Calculated properties

r²SCAN+rVV10 gives the reaction B-O + CH3OH → B-OCH3 + H-O of one molecule with one B-O bond in borophosphosilicate glass (BPSG) with 3 B and 2 P atoms per 14 Si atoms (Si28B6P4O75 cell) (at one 1.35 Å bond picked as typical, with the attacked B bonded to 3 O, and the leaving O to 1 B and 1 Si at an angle of 149° to the bond) (remark: this method missed its lab check on reaction energies; the glass is a bond-switching model; the attacked bond doesn't fully break; the energy may include a settling of the glass) an energy change on reaction, starting from the free gas and the gas-free glass (negative when favoured) of -0.03 eV.
r²SCAN on r²SCAN+rVV10 geometries gives a surface Hf atom (bonded to 3 O and 3 F, and to O of the adsorbate; 2.7 Å below the adsorbate-free surface's top heavy atom) beside intact adsorbed iPrOH on am-HfO2 with a surface F concentration of 6.7 at./nm² (coverage 0.84 per nm²) (remark: one small patch, and a learned potential made the glass; the surface is metastable, as it has a lower form; a bond of the surface opens) a ground-state Bader charge of Hf of 2.70 e and a Bader charge of Hf with the core hole (hole charge included) of 2.87 e.
DD-PBE0 on r²SCAN+rVV10 geometries predicts that a BaTiO3/BaZrO3 superlattice (perovskite structure, (001) orientation) (1 and 1 cation planes in turn, stress-free, space group Amm2) (remark: not checked against measurements) has a theoretical energy band gap of 4.54 eV.
r²SCAN+rVV10//rev-vdW-DF2 gives Al(CH3)3(a) → Al(CH3)2(a) + CH3(a) on bromine-precovered molybdenum (321) at 6.3 Br nm⁻² (1.11 nm² cell) (remark: the same calculation in rev-vdW-DF2 missed its lab check on clean surfaces' barriers) a TS energy vs. gas-phase reactant of -0.80 eV.
r²SCAN gives the lithium-magnesium pair (Li_i–Mg_Si) in alpha-quartz silica (net spin 1 μB at charge +2 and 2 μB at charge +1, in a metastable form at charge +1) (remark: it has rearranged away from the named sites; the same atoms are lower as another defect; a lower electronic state was found; one vibration describes it poorly; one charge would lose its carrier to a band; such values missed their lab check) a ħω_eff, charge state q = +2, along the +2/+1 configuration coordinate of 49 meV, a Huang–Rhys factor S for relaxation in charge state +1 from the geometry of charge state +2 of 270, a ħω_eff, charge state q = +1, along the +2/+1 configuration coordinate of 14 meV and a FWHM at 0 K of the luminescence from electron capture by a centre of charge +2 of 1.04 eV.
rev-vdW-DF2 gives H adatom on Al/Sc-terminated Al3Sc(111) with 4.3 N(CH3)2 per nm² preadsorbed (1.16 nm² cell) (remark: this method missed its lab check on clean surfaces) a formation energy with H2(g) as the reference state of -0.30 eV and a change in adsorption energy relative to the clean surface (positive = weaker binding) of 0.13 eV.
HSE gives Hf on Si's site near the interface of monoclinic HfO2(001) on amorphous SiO2 (1.6 Å into the amorphous SiO2 from interface 2, at a site bonded to 4 O) (remark: one site in one model; one charge is only metastable; includes a wider rearrangement of the stack; not converged with the cell's size; this method missed its lab check) a trap energy above the monoclinic HfO2 valence band, -1/-2 transition of 5.73 eV, an EC(m-HfO2) − E(-1/-2) of -0.05 eV, an E(-1/-2) − EV, with EV of amorphous SiO2 of 6.34 eV and a conduction band minimum of amorphous SiO2 minus the (-1/-2) charge transition level of 1.13 eV.
r²SCAN on HSE06 geometries gives the strontium-nitrogen pair (Sr_La–N_O) in hexagonal lanthana in P-3m1, No. 164 (charge +3, spin 1/2, on the O site with 4 La at a mean 2.39 Å, about C1 symmetry, nucleus: La with 6 O at 2.36 to 2.60 Å and 1 N at 2.68 Å, 2.68 Å from the atom with the most spin, mean of 2 alike) an integrated spin magnetization in the atom's Voronoi volume of 0.002 electrons.
ωB97M-V on a saddle from the learned potential OrbMol-v2 predicts that the gas-phase abstraction SiH(CH3)3 + F → Si(CH3)3 + HF (remark: not checked against measurements; DFT didn't confirm this saddle) has a relative electronic energy of the doublet TS (separated reactants = 0) of -5.7 kJ/mol.
rev-vdW-DF2 gives the band of the O-H stretch of weakly hydrogen-bonded OH bonded to Ga and In (one mode per cell) at the reacting site after the step O-SiH2(NEt2)* + H2O → O-SiH2(OH)* + HNEt2 (earlier: SiH2(NEt2)2 binds at O-H and loses NEt2 as HNEt2) on amorphous InGaZnO4 surface with 6.9 OH groups per nm² (1.2 nm² cell) (remark: such values missed their lab check in r2SCAN+rVV10; one small patch, and a learned potential made the glass; the product may have lower forms) a vibrational frequency in the harmonic approximation of 3555 1/cm.
rev-vdW-DF2 predicts that adsorbed AlH(CH3)Cl on θ-CuAl2(101) with mixed Al/Cu termination (remark: this method missed its lab check) has a surface binding energy of the adsorbate, Eb (negative if bound) of -1.46 eV and a reaction energy to form it from solid aluminum and gaseous CH4, HCl and H2 of -1.49 eV.
r²SCAN on HSE06 geometries predicts that the nitrogen-magnesium pair (N_C–Mg_Si) in 4H-silicon carbide (4H polytype, charge 0, spin 1/2, on the hexagonal site of C and the quasi-cubic site of Si, about C1 symmetry, nucleus: N with 3 Si at 1.82 to 1.83 Å and 1 Mg at 2.07 Å, part of the defect, 3.48 Å from the atom with the most spin) (remark: in a test radical the isotropic part was over 25% off the all-electron value) has a ¹⁴N Fermi contact hyperfine constant of 0.35 MHz and a nitrogen-14 anisotropic hyperfine parameter (A∥ − a)/2 of 0.55 MHz.
r²SCAN+rVV10 predicts that 4-atom Mn nanocluster on adsorbate-free beta-Si3N4(0001) (lowest flat-lying form) (remark: its magnetic state differs between methods; the surface is metastable, as it has a lower form; the flat form isn't level) has a minimum Mn-Mn interatomic distance in the cluster of 2.73 Å, a shortest distance to a surface N atom of 1.94 Å, a Q_Bader of the cluster of 2.98 e, a sum of the Hirshfeld spin moments of the cluster atoms of 9.4 μB and an E_adh, frozen free-cluster reference (positive = bound) of 13.32 eV.
LAK on r²SCAN geometries gives an O atom (bonded to 3 In and 1 Ga; 3.78 Å from the defect) at an O vacancy holding one H (charge -1; as H on metal; the missing O was bonded to 3 In and 1 Ga; nearest metals In at 1.9 Å, In at 2.0 Å, Ga at 2.1 Å, In at 2.7 Å and Ga at 3.7 Å) in indium gallium oxide (amorphous, 3 In per 1 Ga) (remark: such values missed their lab check; a learned potential made the glass; it may ionize in a larger cell; metals trap two of the electrons, and in HSE06 such forms are almost never as stable as charge +1) a ¹⁷O C_Q of -1.99 MHz.
PBEsol ΔSCF on HSE06 geometries predicts that an N atom (bonded to 3 Si at 1.76 to 1.78 Å; 2.4 Å from the defect's centre; 0.2 Å into the Si from the interface) at an O vacancy (charge 0; 0.5 Å into the amorphous Si2N2O from the interface) in a stack of Si2N2O film on the Si(001) substrate (remark: atoms' shifts narrowly missed their lab check; one small model of the interface; includes this model's interface dipole) has a N 1s binding energy shift relative to the average inside the defect-free amorphous Si2N2O of -0.35 eV, an initial-state N 1s CLS vs. the mean line of the defect-free a-Si2N2O interior of 0.45 eV and a core-hole relaxation contribution to the N 1s chemical shift vs. the defect-free a-Si2N2O interior average of -0.80 eV.
r²SCAN+rVV10 gives the band of the rock of CH3 bonded to N (the 3rd highest in wavenumber of 4 such; one mode per cell) at the reacting site after the step SiMe3(NMe2) → SiMe3* + NMe2* on Cu(100) (clean) (1.0 nm² cell) (remark: not checked against measurements; the product may have lower forms) an IIR per cell (E ⊥ surface) of 0.0 km/mol.
HSE06//r²SCAN+rVV10 predicts that the removal of one surface atom as H2O(g) on initially bare rutile GeO2(110), after adsorbing 1.9 HF per nm² (1.07 nm² cell) (remark: not checked against measurements; an upper bound; sensitive to the slab's thickness) has an energy required for removal at the least strongly held site found, any ligands being taken from the surface of 3.58 eV.
PBEsol with a finer k-mesh on r²SCAN+rVV10 geometries predicts that a ferroelectric o-phase (Pca21) Hf0.5Zr0.5O2 (001) layer between two grounded Ti-terminated TiN (111) contacts (8 cation planes thick, ordered alloy, rock-salt TiN strained to fit the film, abrupt single-domain model, polarization counted from cubic fluorite, with Al in place of the metal of the electrode's first plane at its top interface, at the top electrode) (remark: the same calculation in r2SCAN+rVV10 missed its lab check; electrons in the film probably pin an interface's barrier; includes any change in the interface's bonding) has a change in the interfacial barrier EC − EF on ferroelectric switching (P away from minus toward the electrode) of 0.43 eV.
optB88-vdW//rev-vdW-DF2 predicts that the reaction Sc(cyclo[CCHCHCHCH])(Cp)* → Sc(Cp)* + cyclo[CCHCHCHCH]* on Sc/Si-terminated ScSi(010) (axes c < a < b) (remark: the same calculation in rev-vdW-DF2 missed its lab check; a much lower path may exist; no saddle, and the path may rise further) has a barrier along the proposed path, relative to the adsorbed reactant of 2.23 eV.
HSE06 on r²SCAN geometries predicts that an ordered substitutional alloy with Sb occupying 1/8 of the As sites in GaAs (gallium arsenide) in F-43m, No. 216 (neutral Ga8As7Sb cell of symmetry F-43m, in shear on (111) along [11-2], other stresses relaxed) (remark: on a coarse k-mesh that may miss the band edges) has an E_LUMO − E_HOMO at the r²SCAN σ_max (0 in case of carrier doping by the impurity) of 0.00 eV.
HISS + one-dimensional multiphonon theory with HSE06 coupling gives the hydrogen-phosphorus pair (H_i–P_N) in GaN (gallium nitride) (net spin 1 μB at charge 0 and 0 μB at charge -1, in a metastable form at charge 0) (remark: one charge is never the lowest (negative U); such values missed their lab check badly, and real capture can be far faster) an electron capture cross section by direct multiphonon emission at 300 K for the defect in charge state 0 of 1.4e-15 cm².
one-shot HSE06 on r²SCAN+rVV10 orbitals and geometries gives a slab model of the orthorhombic Pca21 Hf0.5Zr0.5O2 (010) surface (free-standing, 6 cation layers) (polar axis c, Hf and Zr in alternate planes, 2×1 cell, bare, doped with 1 Sr for Hf and 1 O vacancy per 53 Å² cell, dopants in the middle layers) (remark: not checked against measurements; includes a lasting rearrangement of the host; the k-mesh can miss a band edge) a surface ionization potential on the side where the vacuum level lies higher of 8.83 eV, a depth of the valence band maximum below the lower of the two surface vacuum levels of 7.54 eV, an E_vac − E_CBM at the surface with the higher vacuum level of 4.35 eV, an E_vac − E_CBM on the side where the vacuum level is lower of 3.06 eV and a theoretical energy band gap (counting any surface states) of 4.48 eV.
r²SCAN gives an O atom (bonded to 2 Ga and 1 Zn; 2.64 Å from the defect) at interstitial H (charge -1; as a hydroxyl; nearest metals Ga at 2.4 Å, Ga at 2.4 Å, Ga at 2.6 Å, Ga at 2.9 Å and Ga at 3.0 Å) in gallium zinc oxide (amorphous, 2 Ga per 1 Zn) (remark: not checked against measurements; a learned potential made the glass; metals trap two of the electrons; includes a lasting rearrangement of the glass; without the cell's charged background, about 0.2 eV higher per unit of positive charge; with the core hole its sign may differ) an initial-state O 1s core-level binding energy shift relative to the O average in the defect-free film of -0.06 eV and a change in the atom's initial-state O 1s binding energy on introducing the defect of -0.05 eV.
DD-r²SCAN gives Mg on Al's site next to Mg on Al's site in α-Al2O3 in R-3c (in its lowest form at each charge) (remark: the supercell may bias an open shell's anisotropy; not checked against measurements) a dE_f/dε for biaxial strain in the (001) plane, tension positive, q = 0 of -280 meV/%, a lowest slope of formation energy vs. tensile strain among defect orientations, uniaxial stress along [100], charge 0 of -138 meV/% and a dE_f/dε for uniaxial stress ∥ [100] (ε > 0 in tension, q = 0, max. over orientations) of -51 meV/%.